Calculated properties

Ir$_{2}$RhAl$_{8}$ in Immm by PET-OMat-S (machine-learned potential) -> atomic volume 15.2 Å^3/atom
Cs$_{2}$NaVF$_{6}$ in R$\bar{3}$m, neutral F monovacancy (site 1 of 2), 40-atom cell by PBEsol -> maximum atomic displacement in the host lattice 0.238 Å
Pd$_{2}$Ni, film, in (001) orientation,, about 12 Å thick ({110} on the underlying cubic axes), with Cu for the outermost Pd by r2SCAN -> total magnetic moment per atom 0.38 μB/atom
Fe$_{6}$AlSi$_{5}$ in Immm, (001) slab, 11.7 Å film by LDA -> electronic DOS in a window of about ±0.2 eV centered on the Fermi energy 0.742 states/eV per atom
Cs$_{3}$AgF$_{4}$ in Immm, (100) slab, 10.1 Å film by HSE06 -> average nearest-neighbor distance 2.539 Å, slab thickness between the outermost nuclei 8.761 Å, smallest interatomic separation 2.328 Å
NaP, film, in (001) orientation,, about 10 Å thick by HSE06 -> calculated direct gap E$_{g}$,dir 1.722 eV
TiAu$_{2}$Al in Fm$\bar{3}$m by LDA -> electronic DOS in a window of about ±0.2 eV centered on the Fermi energy 0.600 states/eV per atom, average Fermi velocity 4.063 10⁵ m/s
Ta$_{4}$Ga$_{2}$N in Pbam, neutral N monovacancy, 28-atom cell, from the pure elements by PET-OMat-S (machine-learned potential) -> defect formation energy 3.32 eV
Mg$_{2}$Pd$_{6}$B in Fm$\bar{3}$m by optB86b-vdW (remark: doubtful: it includes the strain energy of another functional's geometry) -> formation enthalpy -0.59 eV per atom
Ti$_{2}$MoAl$_{8}$Ni in P3m1 by PET-OMat-S (machine-learned potential) -> G$_{Hill}$ 69.31 GPa, polycrystalline Young's modulus (Hill) 174.3 GPa, C11 221.4 GPa, C12 60.33 GPa, C13 69.32 GPa, C33 240.1 GPa
Zr2N2O in I4/mmm, neutral N interstitial, 25-atom cell by r2SCAN -> total magnetic moment per cell 1 μB, maximum site-projected spin moment 0.358 μB
NbNiCuAl in F$\bar{4}$3m, neutral Al-on-Nb antisite defect, 32-atom cell, from the pure elements by HSE06 (remark: doubtful: it includes the strain energy of another functional's geometry) -> defect formation energy -0.77 eV
Sr3Rh4Zn2 in C2/m, (001) surface, 8.3 Å film by MS-PBEl -> work function 2.69 eV
Sr7CaSb2As2 in Immm, close pair by HSE06 -> electronic DOS in a window of about ±0.4 eV centered on the Fermi energy 0.414 states/eV per atom
WRu3Al2 in P4/mmm, (110) surface, 8.5 Å film by r2SCAN -> work function 4.88 eV
TiNb$_{5}$W$_{2}$Co$_{4}$ in I4/mmm by optB88-vdW (remark: doubtful: the result may owe much to the strain of another method's geometry) -> total magnetic moment per atom 0.35 μB/atom